{"compound": "Si(100)-(2×1):Cl with Cl–Si–Si–Cl dimers", "system": "surface Si atom (bonded to 3 Si, and to N of the adsorbate; 1.9 Å below the adsorbate-free surface's top heavy atom) beside reacted tBuNH2 (bonded to the surface, from which Cl came loose), coverage 0.85 per nm²", "method": "r2SCAN on r2SCAN+rVV10 geometries", "remark": "other products may be lower", "atoms-in-molecules (AIM) charge on Si in the ground state [e]": 0.42, "Q_Bader of Si (final state, incl. core-hole charge) [e]": -0.50}
{"compound": "4H-silicon carbide", "system": "S_C–Nᵢ pair, on the hexagonal site of C, net spin 1 μB at charge 0 and 0 μB at charge -1, in a metastable form at charge 0", "method": "r2SCAN", "remark": "one charge is never the lowest (negative U); such values missed their lab check", "PL band width W(0 K) for electron capture by the 0 state [eV]": 0.48, "PL FWHM (0 K, hole capture, initial charge -1) [eV]": 0.37}
{"compound": "surface reaction (CH₃)₂NNH₂_ads → N(CH₃)₂_ads + NH₂_ads on Ru(0001) with a Cl precoverage of 5.9 × 10¹⁴ atoms/cm²", "system": "1.02 nm² cell", "method": "harmonic transition-state theory on r2SCAN+rVV10//rev-vdW-DF2", "remark": "the same calculation in rev-vdW-DF2 missed its lab check on clean surfaces' barriers; may be too fast, as any rise to the separated fragments isn't counted", "log10(k_f/s⁻¹) at 200 °C": 5.8, "log10(k_f/s⁻¹) at 300 °C": 6.9, "log10(k_f/s⁻¹) at 400 °C": 7.7}
{"compound": "reaction Rh(acac)(cod)* + H* → Rh(cod)* + Hacac* on Rh(111) precovered with 5.1 H per nm²", "system": "1.57 nm² cell, Hacac: acetylacetone (enol), acac: acetylacetonate, cod: 1,5-cyclooctadiene", "method": "optB88-vdW//rev-vdW-DF2", "remark": "the same calculation in rev-vdW-DF2 missed its lab check on clean surfaces' barriers; a lower path, on which other bonds change too, may exist; the clean surface's value is doubtful; the clean surface's cell may differ in width", "ΔΔE_TS (covered − clean, each vs. gas phase) [eV]": -0.17}